First-principles data

Within PBEsol, Fe6CoNi5 (P4/mmm) (ε_biax = +1% in the (001) plane) is found to have a spin polarisation in the vicinity of the Fermi level of -34.34 %, a max. atomic spin moment ms of 2.597 Bohr magnetons, a strain energy of 1.173 meV/atom and a mean in-plane normal stress in the tension-positive convention of 2.139 GPa.
Ti4Co7Al6 (Im-3m) was studied in AM05 (remark: doubtful), where its spin polarisation in the vicinity of the Fermi level equals -20.76 %.
YTi4Cu3O12 (Im-3) was studied in PBEsol (remark: doubtful: the average over energy may be far from the value at the Fermi level itself, and can even change the other way), where its spin polarisation in the vicinity of the Fermi level equals -65.71 %.
Within PBE, Hg2Mn2SeTe3 (P3m1) (remark: doubtful) is found to have a spin polarisation in the vicinity of the Fermi level of 6.89 %.